First-principles data

At the SevenNet-0 (machine-learned potential) level, ordered Ga0.5Al0.5P (No. 115) (+2% biaxial strain parallel to (001)) shows an E_strain of 5.034 meV atom⁻¹ and a mean biaxial stress (tension positive) of 1.970 GPa.
According to DFT (PBE), Ca3BN3 (No. 123) (-3.6% biaxial strain parallel to (001)) has an E_strain of 22.39 meV atom⁻¹ and a mean biaxial stress (tension positive) of -7.118 GPa.